Computed values

According to r2SCAN molecular dynamics, the recoil ejection of O from the surface of α-cristobalite SiO₂(101) surface with 4.9 Cl atoms per nm² (PKA: O with 2 O–Si bonds to the surface, depth from topmost atom: 1.87 Å, E_PKA = 11.28 eV, direction: outward normal, cell: 1.63 nm², temperature: 0 K, one trajectory) has a peak pull-back force F_max(O) of 8.10 eV/Å, a vertical rise Δz of O at maximum force of 1.06 Å, an ejection angle from the surface normal as the O clears the surface of 31 degrees, an in-plane kinetic energy of O on leaving the surface of 0.11 eV, a kinetic energy of the substrate when O clears the surface of 1.49 eV and a maximum slab-atom displacement d_max as the O clears the surface of 0.82 Å.